At the transition-state theory on rev-vdW-DF2//r²SCAN+rVV10 level, the reaction O-H* + Y(MeCp)3 → O-Y(MeCp)2* + MeCpH (Y(MeCp)3 = tris(methylcyclopentadienyl)yttrium) at a full inhibitor layer of butanethiol (bound by BuSH + OH* → C4H9S* + H2O; 3.3 per nm²) on a-HfO$_2$ (6.7 OH/nm²) (1.19 nm² cell, gas at 10 Pa) (remark: not checked against measurements; a spectator ligand has slipped on or left its metal; a surface atom is drawn up, over an unknown barrier; an unconfirmed saddle; crowded by its periodic images; one patch of a glass that a learned potential made; with estimated vibrations) shows a log10 of the surface reaction rate constant relative to the adsorbed state, k in s⁻¹, T = 250 °C of -8.3.
At the transition-state theory on optB88-vdW//r²SCAN+rVV10 level, the reaction Mo(CO)6 → Mo(CO)5* + CO* at a full inhibitor layer of butanethiol (bound by BuSH → C4H9S* + ½ H2; 5.6 per nm²) on bare TiN(100) (1.78 nm² cell, gas at 10 Pa) (remark: not checked against measurements; from a constrained structure, not a true saddle; its electronic state is in doubt; the reference layer relaxed to a lower form; with estimated vibrations) shows a log10 of the surface reaction rate constant relative to the adsorbed state, k in s⁻¹, T = 250 °C of -38.4.
At the transition-state theory on ωB97M-V//r²SCAN+rVV10 level, the reaction Si-H* + Hf(MeCp)2Me(OMe) → Si-OMe* + HfH(MeCp)2Me (Hf(MeCp)2Me(OMe) = methoxo(methyl)bis(methylcyclopentadienyl)hafnium) on Si(100) (2×1) reconstructed surface with every dimer atom capped by one H (1.18 nm² cell, gas at 10 Pa) (remark: r2SCAN+rVV10 missed its lab check on sticking probabilities; a higher saddle may lie on the way; an unconfirmed saddle; from a constrained structure, not a true saddle) shows a log10 of the surface reaction rate constant relative to the adsorbed state, k in s⁻¹, T = 250 °C of -2.4.
According to transition-state theory on optB88-vdW//r²SCAN+rVV10, the reaction GeCl4 → GeCl3* + Cl* (opening one of the surface's Si-Ge bonds) on Si0.5Ge0.5(100)-(2×1), with one H on each dimer atom (1.22 nm² cell, gas at 10 Pa) (remark: r2SCAN+rVV10 missed its lab check on sticking probabilities; a lower path may exist; an upper limit; one random arrangement of the alloy; other bonds change too; with estimated vibrations) has a log10 of the surface reaction rate constant relative to the adsorbed state, k in s⁻¹, T = 250 °C of 1.0.
At the transition-state theory on rev-vdW-DF2//r²SCAN+rVV10 level, the reaction N-H* + APTES → N-Si(OEt)2(C3H8N)* + EtOH (APTES = (3-aminopropyl)triethoxysilane) on amorphous Si3N4 with 4.3 NH2 and 4.3 NH per nm² (1.16 nm² cell, gas at 10 Pa) (remark: this method missed its lab check on sticking probabilities; a higher saddle may lie on the way; an unconfirmed saddle; an upper limit; crowded by its periodic images; from a constrained structure, not a true saddle; its edge-sharing tetrahedra may be unusually reactive; one patch of a glass that a learned potential made; the slab has a lower form; with estimated vibrations) shows a log10 of the surface reaction rate constant relative to the adsorbed state, k in s⁻¹, T = 250 °C of -0.8.
At the transition-state theory on optB88-vdW//r²SCAN+rVV10 level, the reaction [C5H14NSi]* + Ta(NtBu)(NMe2)3 → NMe2* + [C5H14NSi]Ta(NtBu)(NMe2)2* (Ta(NtBu)(NMe2)3 = (tert-butylimido)tris(dimethylamido)tantalum) at a full inhibitor layer of (dimethylamino)trimethylsilane (bound by SiMe3(NMe2) → SiC5H14N* + ½ H2; 1.9 per nm²) on bare Ru(0001) (1.57 nm² cell, gas at 10 Pa) (remark: not checked against measurements; from a constrained structure, not a true saddle; with estimated vibrations) shows a log10 of the surface reaction rate constant relative to the adsorbed state, k in s⁻¹, T = 250 °C of -18.6.
At the transition-state theory on optB88-vdW//r²SCAN+rVV10 level, the reaction Ru(EtCp)2 → C14H17Ru* + H* (by C-H scission, on the surface's metal atoms; Ru(EtCp)2 = bis(ethylcyclopentadienyl)ruthenium) at a full inhibitor layer of (dimethylamino)trimethylsilane (bound by SiMe3(NMe2) + H* → SiC3H9* + C2H7N; 2.5 per nm²), less one molecule per cell, on native-oxide model for ruthenium consisting of a disordered RuO$_2$ layer on Ru(0001) with 3.8 OH per square nanometre (1.57 nm² cell, gas at 10 Pa) (remark: not checked against measurements; from a constrained structure, not a true saddle; its electronic state is in doubt; one patch of a glass that a learned potential made; with estimated vibrations) shows a log10 of the surface reaction rate constant relative to the adsorbed state, k in s⁻¹, T = 250 °C of 5.9 and a log10(forward TOF / s⁻¹) at 250 °C, without the back reaction of 1.2.
At the transition-state theory on rev-vdW-DF2//r²SCAN+rVV10 level, the reaction Ta(NMe2)5 → Ta(NMe2)4* + NMe2* (Ta(NMe2)5 = pentakis(dimethylamido)tantalum) at a full inhibitor layer of butanethiol (bound by BuSH → C4H9S* + ½ H2; 6.1 per nm²) on clean tungsten (110) surface (1.48 nm² cell, gas at 10 Pa) (remark: not checked against measurements; a surface atom is drawn up, over an unknown barrier; from a constrained structure, not a true saddle; its electronic state is in doubt; with estimated vibrations) shows a log10 of the surface reaction rate constant relative to the adsorbed state, k in s⁻¹, T = 250 °C of -94.6.
According to transition-state theory on optB88-vdW//r²SCAN+rVV10, the reaction Ru(dmbd)(CO)3 → Ru(dmbd)(CO)2* + CO* (Ru(dmbd)(CO)3 = tricarbonyl(2,3-dimethylbutadiene)ruthenium) on bare TaN(100), cubic phase, distorted (1.54 nm² cell, gas at 10 Pa) (remark: r2SCAN+rVV10 missed its lab check on sticking probabilities; a lower path may exist; a structure isn't fully relaxed; an unconfirmed saddle; includes a rearrangement of the surface; its electronic state is in doubt; the adsorbed molecule has a nearly broken bond; the ideal slab's distortion is peculiar to this cell; with estimated vibrations) has a log10 of the surface reaction rate constant relative to the adsorbed state, k in s⁻¹, T = 250 °C of 5.9.
At the transition-state theory on optB88-vdW//r²SCAN+rVV10 level, the reaction [C7H5O2]* + MoCl5 → Cl* + [C7H5O2]MoCl4* at a full inhibitor layer of benzoic acid (bound by PhCOOH + OH* → C7H5O2* + H2O; 4.5 per nm²), less one molecule per cell, on amorphous Al2O3 with 7.2 OH per nm² (1.11 nm² cell, gas at 10 Pa) (remark: not checked against measurements; from a constrained structure, not a true saddle; one patch of a glass that a learned potential made; the slab has a lower form; with estimated vibrations) shows a log10 of the surface reaction rate constant relative to the adsorbed state, k in s⁻¹, T = 400 °C of -3.7.
According to transition-state theory on optB88-vdW//r²SCAN+rVV10, the reaction [C4H9O3P]H* + HfI4 → [C4H9O3P]HfI3* + HI at a full inhibitor layer of butylphosphonic acid (bound by BuPO3H2 → PC4H10O3* + ½ H2; 5.4 per nm²) on clean copper (111) surface (1.48 nm² cell, gas at 10 Pa) (remark: not checked against measurements; from a constrained structure, not a true saddle; with estimated vibrations) has a log10 of the surface reaction rate constant relative to the adsorbed state, k in s⁻¹, T = 250 °C of -23.3.
According to transition-state theory on optB88-vdW//r²SCAN+rVV10, the reaction Ru(tmm)(CO)3 → Ru(tmm)(CO)2* + CO (Ru(tmm)(CO)3 = tricarbonyl(trimethylenemethane)ruthenium) at a full inhibitor layer of acetic acid (bound by AcOH + OH* → C2H3O2* + H2O; 4.1 per nm²) on amorphous MoO$_3$ with 4.1 × 10¹⁴ OH/cm² (model of Mo native oxide) (1.46 nm² cell, gas at 10 Pa) (remark: not checked against measurements; a structure isn't fully relaxed; from a constrained structure, not a true saddle; one patch of a glass that a learned potential made; the reference layer relaxed to a lower form; with estimated vibrations) has a log10 of the surface reaction rate constant relative to the adsorbed state, k in s⁻¹, T = 250 °C of -2.1 and a lg(k$_{rev}$/s⁻¹), T = 250 °C of 5.8.